DFT-PBE gives ordered Sc$_{0.5}$Ga$_{0.5}$N (P3m1, trigonal) a cell volume per atom of 13.2 Å3/atom.

DFT-PBEsol gives ordered Ga$_{0.125}$Al$_{0.875}$P (R3m, rhombohedral) (under biaxial strain of +1% in the (11$\bar{2}$0) plane) a cell volume per atom of 20.7 Å3/atom.